Simulation summary

α-CoI2 (P-3m1) / DFT (PBEsol) / magnetic moment: 0.33 μ_B/atom